DFT results

1. B1 cadmium selenide, substitutional Sb impurity at the Se site (Sb_Se), 1 in 27: PBEsol+D3(BJ) (remark: doubtful: it includes the strain energy of another functional's geometry) substitutional energy 1.92 eV
2. Y₂FePt₃Si₄ (C222, No. 21), substitutional Ga impurity at the Si site (Ga_Si) (site 1 of 3), 1 in 12: MS-PBEl (remark: doubtful: the average over energy may be far from the value at the Fermi level itself, and can even change the other way) N(E) within ~0.4 eV of EF 0.387 states/eV per atom
3. Zr₃GeO₈ (I4̄2m, No. 121), substitutional Ti impurity at the Zr site (Ti_Zr) (8-fold site), 1 in 12: r2SCAN unit-cell parameter a 5.003 Å, unit-cell edge length c 10.40 Å, average distance from the impurity site to the 8 nearest atoms 2.133 Å, lattice volume change on a per-atom basis -1.356 %
4. Zr₄Mo₄Si₃Ge (Pm, No. 6): MACE-MPA-0 (machine-learned potential) bulk modulus B0 186 GPa